| compound | case | functional | result |
|---|---|---|---|
| the gas-phase reaction MoO2Br2 + Si(NH2)4 → MoO2(NH2)Br + SiBr(NH2)3 | second reactant: a molecular model of an amino group; surface modeled: silicon nitride | ωB97X-D3(BJ) | length of the new molybdenum–nitrogen bond in the first reaction product 1.91 Å; Mayer bond order of the new Mo-N bond in the first product 1.11; q_Mo (Hirshfeld, product 1) 0.88 e; new Si–Br bond length in the second product 2.24 Å; Mayer's bond order for the new silicon-bromine bond in the second-listed product 1.05; q(Si) (Hirshfeld, second product) 0.43 e |
| entrance-channel complex of gas-phase protonolysis, Mo(N(CH3)2)4 + N2H4 → Mo(N(CH3)2)3(NH2NH) + HN(CH3)2 | singlet spin state | ωB97X-D3(BJ) | molybdenum–nitrogen distance for the bond that the reaction cleaves 1.98 Å; Mayer bond order of the Mo–N bond broken in the reaction 0.84; hydrogen–nitrogen distance for the bond that the reaction cleaves 1.02 Å; Mayer bond order of the H–N bond broken in the reaction 0.97; separation of the molybdenum and nitrogen atoms between which the reaction forms a bond 2.44 Å; Mayer bond index of the Mo-N bond that the reaction creates 0.34 |